Task: estimate the PBEsol result for SrZrPI in R3m, No. 160.
Answer: volume 26.3 Å^3/atom

Task: estimate the LDA result for a neutral missing zinc atom (site 1 of 2) in magnesium zinc oxide (Mg$_3$Zn$_4$O$_7$) in C2/m, No. 12 (42-atom supercell, elemental reference states) (remark: doubtful: it includes the strain energy of another functional's geometry).
Answer: E$_{form}$ 4.74 eV